Computed values

r²SCAN run on IrLa2Ca (space group R-3m, #166) finished: ΔHf = -0.5 eV per atom
rev-vdW-DF2 run on ordered WS1.5Te0.5 (space group P2/m, #10), sheet, 2-layer finished: mh* (harmonic average over directions) = 1.711 m_0
r²SCAN run on La2Y2Sn2O (space group I4/mmm), neutral Sn vacancy, 35-atom cell finished: mean outward displacement of first-shell atoms from the defect site = 0.047 Å, maximum host-atom displacement = 0.123 Å
r²SCAN run on ZrTaIr6 (space group P4/mmm) finished: DOS within ~0.4 eV of EF = 0.508 states/eV per atom
GGA-PBEsol run on ordered W0.5Mo0.5Ge0.25Si1.75 (space group P4mm, #99), neutral germanium antisite on the molybdenum site (next to 10 Si), 48 atoms per supercell, pure elements as reference finished: ΔEf = 5.7 eV
PET-OMat-S (machine-learned potential) run on WCr3 (space group Fm-3m), (110) surface, 4.1 Å film finished: surface energy γ = 3.1 J/m2
HSE run on Sn2Zr6O (space group P4/mnc, #128), neutral tin monovacancy, cell size N_atoms = 36 finished: DOS within ~0.4 eV of EF = 0.585 states/eV per atom
GGA-PBEsol run on GaNi2La2 (space group P4/mbm, #127), (1 0 0) face, 7.2 Å slab finished: E_vac − EF = 2.6 eV
HSE run on GaPd4La (space group Cmmm, #65) finished: B0 = 126 GPa
GGA-PBEsol run on GaCrNbC (space group P6_3mc, #186), boron dopant on a carbon site, substituted fraction x = 1/8 finished: DOS within ~0.4 eV of EF = 0.650 states/eV per atom
SG4 run on HfNb2WN2 (space group P4mm), C substituting for N (next to 4 Hf, 1 Nb and 1 W), 1 in 8 finished: DOS within ~0.4 eV of EF = 0.672 states/eV per atom
HSE run on Nb2SnBaO8 (space group C2/m, #12), (1 0 0) face, 9.0 Å slab finished: average nearest-neighbor distance = 1.885 Å, slab thickness between the outermost nuclei = 8.222 Å, closest atom–atom distance = 1.719 Å
HSE run on PtRh2Mg5 (space group Pbam, #55), nickel dopant on a platinum site, substituted fraction x = 1/4 finished: DOS within ~0.4 eV of EF = 0.299 states/eV per atom
HSE run on AgOF (space group C2/m), (010) surface, 4.8 Å film finished: E_vac − E_VBM = 6.4 eV
HSE run on AgRuSrP (space group P4/nmm, #129), neutral ruthenium monovacancy, cell size N_atoms = 32 finished: DOS within ~0.4 eV of EF = 0.333 states/eV per atom
rMS-RPBEl run on Sn2Ca (space group R-3m, #166), indium dopant on a tin site (6-fold site), x_In = 25% finished: DOS within ~0.4 eV of EF = 0.364 states/eV per atom
GGA-PBEsol run on PdAu3In3Sn3 (space group P3m1) finished: min. optical phonon freq. at Γ (imag. as negative) = 33.59 cm^-1
GGA-PBEsol run on B4P2AsSb (space group P-4m2, #115), sulfur dopant on an arsenic site, substituted fraction x = 1/8 (remark: doubtful) finished: ΔE_sub = 0.9 eV
HSE03 run on La6GeTe5 (space group C2/m, #12) finished: theoretical E_gap = 0.0 eV
HSE run on YbCeSe3 (space group Cmcm), (100) surface, 6.0 Å film finished: theoretical minimum direct band gap = 0.430 eV
GGA-PBEsol run on YPt5As (space group P4/mmm), neutral Pt-on-As antisite, 28-atom cell, from the pure elements finished: ΔEf = 2.0 eV
GGA-PBEsol run on Zn2YBaGe2 (space group P6_3/mmc, #194), neutral barium antisite on the yttrium site, cell size N_atoms = 36 finished: DOS within ~0.4 eV of EF = 0.525 states/eV per atom
LDA run on IrKS2 (space group R-3m, #166), neutral iridium monovacancy, cell size N_atoms = 28 (remark: doubtful: the moment doesn't fit the electron count, so bands are partly filled on this k-mesh) finished: total spin moment ms of the cell = 0.803 μ_B, largest atomic spin magnetic moment = 0.066 μ_B
LDA run on Ca3NSb (space group P6_3/mmc, #194), tellurium dopant on an antimony site, substituted fraction x = 1/6 (remark: doubtful: it includes the strain energy of another functional's geometry) finished: ΔE_sub = 0.1 eV
r²SCAN run on AlCo3Hf2 (space group P6_3/mmc, #194), (10-10) face, 8.7 Å slab (remark: doubtful: the cells may be in different spin or electronic states, so their differences needn't come from the stated change) finished: DOS within ~0.2 eV of EF = 0.728 states/eV per atom
MVS run on In2PdZr (space group P4/mmm, #123), (1 1 0) face, 6.8 Å slab (remark: doubtful) finished: DOS within ~0.2 eV of EF = 0.712 states/eV per atom
GGA-PBEsol run on LiNbO3-type ZnTiO3 (space group R3c), Re substituting for Zn, 1 in 8 finished: total spin moment ms of the cell = 0.997 μ_B
GGA-PBEsol run on Sc2PBi (space group P6_3/mmc, #194), (11-20) face, 7.6 Å slab finished: surface energy γ = 1.2 J/m2
GGA-PBEsol run on Zn2GeTe4 (space group C2) finished: V/N = 29 Å3/atom
r2SCAN+D3(BJ) run on Na3LiWO5 (space group P-1) finished: V/N = 11 Å3/atom
LDA run on ZnPt2MgSr (space group I-4m2, #119), (1 0 0) face, 8.3 Å slab finished: E_vac − EF = 3.2 eV
N12 run on RhPt5Pd4 (space group P4/mmm), (110) surface, 7.8 Å film finished: E_vac − EF = 5.0 eV